Computed values

1. hexagonal LaSiC₆ in P6/mmm, orbitals: C La Si: r²SCAN+D4 C s fraction of N(EF) for the isolated layer 0.00 %, C p-orbital character of the states at EF in the freestanding monolayer 42 %, La s fraction of N(EF) for the isolated layer 3 %, proportion of lanthanum d states in the Fermi-level density of states of the isolated monolayer 23 %, La f PDOS as a share of the isolated-layer DOS at EF 11 %, Si s fraction of N(EF) for the isolated layer 4 %